Simulation summary

detachment of acac from SiH in SiHOC(CH<sub>3</sub>)(CHC(CH<sub>3</sub>)(O))* on Mo(110), with both fragments remaining adsorbed, acac: acetylacetonate
functional: r2SCAN+rVV10//rev-vdW-DF2
remark: the same calculation in rev-vdW-DF2 missed its lab check
activation barrier from the adsorbed reactant: 0.05 eV

splitting of chemisorbed CH<sub>3</sub>CHCH<sub>2</sub> into adsorbed CH<sub>3</sub>CHCH and a hydrogen adatom on Si-terminated MoSi<sub>2</sub>(112) with the tetragonal structure
functional: optB88-vdW//rev-vdW-DF2
remark: the same calculation in rev-vdW-DF2 missed its lab check; the surface itself rearranges
activation barrier from the adsorbed reactant: 1.25 eV
energy of the transition state relative to the gas-phase reactant: -0.01 eV

the reaction CH2C(C)CC* → CH2CCC* + C* on Ru(0001)
functional: r2SCAN+rVV10//rev-vdW-DF2
remark: the same calculation in rev-vdW-DF2 missed its lab check
activation barrier from the adsorbed reactant: 1.39 eV

the reaction (CH3)2NNH2* → N(CH3)2* + NH2* on Mo/N-terminated β-Mo2N(001)
functional: rev-vdW-DF2
remark: this method missed its lab check
activation barrier from the adsorbed reactant: 0.19 eV
energy of the transition state relative to the gas-phase reactant: -1.66 eV

bond scission in adsorbed Si<sub>2</sub>Cl<sub>6</sub> to give 2 SiCl<sub>3</sub>* on the Ni/Si-terminated surface of NiSi(111)
functional: RPBE//rev-vdW-DF2
remark: only an estimate, as no saddle converged; the reactant is unbound in this method, so this means little
activation barrier from the adsorbed reactant: 1.16 eV

the reaction HCHO* → HCO* + H* on Sc/Si-terminated ScSi(010) (axes c < a < b)
functional: optB88-vdW//rev-vdW-DF2
remark: the same calculation in rev-vdW-DF2 missed its lab check
activation barrier from the adsorbed reactant: 0.96 eV
energy of the transition state relative to the gas-phase reactant: -1.26 eV

the reaction CH3CH(C)CH3* → CH3C(C)CH3* + H* on Al/Co-terminated CoAl(110)
functional: optB88-vdW//rev-vdW-DF2
remark: the same calculation in rev-vdW-DF2 missed its lab check
activation barrier from the adsorbed reactant: 0.71 eV

the reaction SiClN(CH3)2* → N(CH3)2* + SiCl* on Si-terminated C49-TiSi2(021) (axes a < c < b)
functional: rev-vdW-DF2
remark: this method missed its lab check
activation barrier from the adsorbed reactant: 0.28 eV

the reaction SiF* → F* + Si* on Si-terminated PtSi(011) (axes b < a < c)
functional: RPBE//rev-vdW-DF2
activation barrier from the adsorbed reactant: 0.87 eV

the reaction CCN* → C2* + N* on Al/Ir-terminated IrAl(110)
functional: r2SCAN+rVV10//rev-vdW-DF2
remark: the same calculation in rev-vdW-DF2 missed its lab check
activation barrier from the adsorbed reactant: 1.91 eV

reaction Ir(cod)* → Ir* + cod* on Ir(111), cod: 1,5-cyclooctadiene
functional: optB88-vdW//rev-vdW-DF2
remark: the same calculation in rev-vdW-DF2 missed its lab check; only an estimate, as no saddle converged
activation barrier from the adsorbed reactant: 2.43 eV

SiI<sub>3</sub>OC(CH<sub>3</sub>)(CHC(CH<sub>3</sub>)(O))* → SiI<sub>2</sub>OC(CH<sub>3</sub>)(CHC(CH<sub>3</sub>)(O))* + I* on Co/Si-terminated CoSi(100)
functional: r2SCAN+rVV10//rev-vdW-DF2
remark: the same calculation in rev-vdW-DF2 missed its lab check; a lower, chelated state may have been missed; the slab's lower magnetic state isn't used
activation barrier from the adsorbed reactant: 0.33 eV

CHOH* → CH* + OH* step on the Si-terminated IrSi(011) surface, indexed with b < a < c
functional: optB88-vdW//rev-vdW-DF2
remark: the same calculation in rev-vdW-DF2 missed its lab check
activation barrier from the adsorbed reactant: 0.05 eV

the reaction CH3CH2CH2* → CH3CH2CH* + H* on Al-terminated θ-CuAl2(001)
functional: RPBE//rev-vdW-DF2
activation barrier from the adsorbed reactant: 1.66 eV

reaction Zn(iPr-amd)(C2H5)* → Zn(C2H5)* + iPr-amd* on Cu(111), iPr-amd: N,N'-diisopropylacetamidinate
functional: RPBE//rev-vdW-DF2
remark: the reactant is unbound in this method, so this means little; the top lies below the separated reactants or products
activation barrier from the adsorbed reactant: -0.17 eV

CH<sub>3</sub>CH(CH<sub>3</sub>)NCH(ads) → CH<sub>3</sub>CH(CH<sub>3</sub>)NC(ads) + H(ads) on the Ni(111) surface
functional: rev-vdW-DF2
remark: this method missed its lab check
activation barrier from the adsorbed reactant: 0.76 eV

NHNH(ads) → NHN(ads) + H(ads) on the Rh(111) surface
functional: RPBE//rev-vdW-DF2
activation barrier from the adsorbed reactant: 0.89 eV
energy of the transition state relative to the gas-phase reactant: -0.20 eV

dissociation of adsorbed NO into adsorbed N and O on Si-terminated NbSi<sub>2</sub>(10-12)
functional: optB88-vdW//rev-vdW-DF2
remark: the same calculation in rev-vdW-DF2 missed its lab check; the surface itself rearranges
activation barrier from the adsorbed reactant: 0.33 eV

scission of CH<sub>3</sub>OH* into CH<sub>3</sub>O* and H* on γ-TiAl(110) terminated by Al
functional: rev-vdW-DF2
remark: this method missed its lab check
activation barrier from the adsorbed reactant: 0.34 eV
energy of the transition state relative to the gas-phase reactant: -0.37 eV

CH<sub>3</sub>NH<sub>2</sub>* → CH<sub>2</sub>NH<sub>2</sub>* + H* step on the Si-terminated RhSi(011) slab (MnP prototype, axes b < a < c)
functional: RPBE//rev-vdW-DF2
activation barrier from the adsorbed reactant: 1.69 eV
energy of the transition state relative to the gas-phase reactant: 0.87 eV

C<sub>2</sub>H<sub>2</sub>_ads → CHC_ads + H_ads on aluminum-terminated Al<sub>3</sub>Ti(110)
functional: rev-vdW-DF2
remark: this method missed its lab check
activation barrier from the adsorbed reactant: 1.04 eV
energy of the transition state relative to the gas-phase reactant: -1.24 eV

reaction CH<sub>2</sub>CCCCH<sub>2</sub>* → CH<sub>2</sub>CC* + CH<sub>2</sub>C* on Ru/Si-terminated CsCl-type RuSi(110)
functional: optB88-vdW//rev-vdW-DF2
remark: the same calculation in rev-vdW-DF2 missed its lab check
activation barrier from the adsorbed reactant: 0.74 eV
energy of the transition state relative to the gas-phase reactant: -1.55 eV

CH<sub>3</sub>CH<sub>2</sub>CH<sub>2</sub>* → CH<sub>3</sub>CH<sub>2</sub>CH* + H* on N/Ti-terminated TiN(100)
functional: optB88-vdW//rev-vdW-DF2
remark: the same calculation in rev-vdW-DF2 missed its lab check
activation barrier from the adsorbed reactant: 1.99 eV

Ta(NH<sub>2</sub>)F* → Ta(NH<sub>2</sub>)* + F* on the N-terminated ε-TaN(10-11) surface
functional: r2SCAN+rVV10//rev-vdW-DF2
remark: the same calculation in rev-vdW-DF2 missed its lab check
activation barrier from the adsorbed reactant: 1.21 eV

the reaction SiH2N(C(CH3)(NCH(CH3)2))(CH(CH3)2)* → iPr-amd* + SiH2* on Co/Si-terminated CoSi2(110), iPr-amd: N,N'-diisopropylacetamidinate
functional: optB88-vdW//rev-vdW-DF2
remark: the same calculation in rev-vdW-DF2 missed its lab check; the barrier may be too low, as DFT didn't follow the whole path
activation barrier from the adsorbed reactant: 0.50 eV

Al(CH<sub>3</sub>)<sub>2</sub>F(ads) → Al(CH<sub>3</sub>)<sub>2</sub>(ads) + F(ads) on the W(110) surface
functional: RPBE//rev-vdW-DF2
remark: a bond is so stretched that an adsorbate may be little more than its pieces
activation barrier from the adsorbed reactant: 0.46 eV

reaction AlCpI2* → AlCpI* + I* on Al-terminated Al3Ta(110)
functional: RPBE//rev-vdW-DF2
activation barrier from the adsorbed reactant: 0.09 eV
energy of the transition state relative to the gas-phase reactant: -1.06 eV

CH<sub>3</sub>NC(CH<sub>2</sub>)NCH<sub>2</sub>* → CH<sub>3</sub>NCCH<sub>2</sub>* + CH<sub>2</sub>N* on Si-terminated NiSi<sub>2</sub>(111)
functional: optB88-vdW//rev-vdW-DF2
remark: the same calculation in rev-vdW-DF2 missed its lab check
activation barrier from the adsorbed reactant: 0.99 eV

CH<sub>3</sub>CH<sub>2</sub>CH<sub>2</sub>CH<sub>2</sub>_ads → CH<sub>3</sub>CH<sub>2</sub>CH<sub>2</sub>CH_ads + H_ads on aluminum-terminated RuAl(100)
functional: RPBE//rev-vdW-DF2
activation barrier from the adsorbed reactant: 1.95 eV